Calculated properties

Task: estimate the MACE-MPA-0 (machine-learned potential) result for Ge7S2Se5 [R-3m].
Answer: shear modulus (Hill average) 32.83 GPa, Young's modulus (Hill average) 84.08 GPa, elastic constant C11 105.7 GPa, elastic constant C12 34.52 GPa, elastic constant C13 51.49 GPa and elastic constant C33 88.14 GPa

Q: What does r2SCAN give for hexagonal Zr3C2 [P63/mmc, #194]?
A: The density of states within about 0.2 eV of the Fermi level is 0.204 states/eV per atom.